With DD-r²SCANH with spin-orbit coupling, we obtain for Cd2ZnTe3 [Cc] a calculated VBM–CBM gap of 1.70 eV.

With an optimally tuned hybrid with spin-orbit coupling, we obtain for Zn2AlO2N [Cmc21] a calculated VBM–CBM gap of 4.07 eV.

Calculations on molybdenite (molybdenum(IV) sulfide) [P63/mmc] with an optimally tuned hybrid with spin-orbit coupling yield a calculated VBM–CBM gap of 1.31 eV.

With HSE06 hybrid DFT, we obtain for Ga4SnSb2Te [I-4] a calculated VBM–CBM gap of 0.69 eV.

Calculations on ordered CdSe0.8S0.2 [P3m1] with HSE06 hybrid DFT yield a calculated VBM–CBM gap of 1.54 eV.

Calculations on defect chalcopyrite mercury gallium telluride with G0W0 with spin-orbit coupling yield a calculated VBM–CBM gap of 1.43 eV.

With HSE06 hybrid DFT, we obtain for RbHoP2O7 [P21/c] (remark: 4f levels left out) a calculated VBM–CBM gap of 6.97 eV.

With HSE06 hybrid DFT, we obtain for sphalerite zinc telluride a calculated VBM–CBM gap of 2.23 eV. When ZnTe (F-43m) is measured, the band gap is 2.3 eV (zincblende).

Calculations on AgAl5Te8 [P-42m] with DD-r²SCANH with spin-orbit coupling yield a calculated VBM–CBM gap of 1.93 eV.

Calculations on zinc-blende ZnS [F-43m] with HSE06 hybrid DFT yield a calculated VBM–CBM gap of 3.43 eV. In the lab, ZnS (F-43m) shows a band gap of 3.6 eV (sphalerite, at Γ).

With DD-RSH-CAM with spin-orbit coupling, we obtain for ordered AgGa0.5Al0.5Se2 [I-4] a calculated VBM–CBM gap of 2.35 eV.

Calculations on Zn4OS3 [P-43m] with HSE06 hybrid DFT yield a calculated VBM–CBM gap of 2.29 eV.

With HSE06 hybrid DFT, we obtain for MgGa2SiN4 [Pmn21] a calculated VBM–CBM gap of 4.30 eV.

With HSE06 hybrid DFT, we obtain for Sr23PtNb4O32 [Cm] a calculated VBM–CBM gap of 2.80 eV.

Calculations on V2O3(SeO4)2 [P21/c] with HSE06 hybrid DFT yield a calculated VBM–CBM gap of 3.99 eV.

Calculations on Zn3AuGaS5 [P1] with HSE06 hybrid DFT yield a calculated VBM–CBM gap of 2.72 eV.

With HSE06 hybrid DFT, we obtain for Ag8WSb7S8 [Cm] a calculated VBM–CBM gap of 0.83 eV.

With HSE06 hybrid DFT, we obtain for BaCuSiTe3 [Pc] a calculated VBM–CBM gap of 2.15 eV. In the lab, BaCuSiTe3 (monoclinic) shows a band gap of 1.65 eV.

Calculations on AuInSe2 [I-42m] with HSE06 hybrid DFT yield a calculated VBM–CBM gap of 2.33 eV.

With HSE06 hybrid DFT, we obtain for Ba2DyBiO6 [Fm-3m] (remark: 4f levels left out) a calculated VBM–CBM gap of 3.75 eV.

With HSE06 hybrid DFT, we obtain for paramontroseite vanadium dioxide [Pnma] a calculated VBM–CBM gap of 2.38 eV. As measured, VO2 (phase not stated) has a band gap of 0.6 eV (approximate value).

With HSE06 hybrid DFT, we obtain for Ca4Zr4Ge7BO28 [P1] a calculated VBM–CBM gap of 2.26 eV.

With HSE06 hybrid DFT, we obtain for changchengite (BiIrS) a calculated VBM–CBM gap of 1.47 eV.

Calculations on NaSi2N3 [Cmc21] with r²SCAN+rVV10 yield a calculated VBM–CBM gap of 4.92 eV.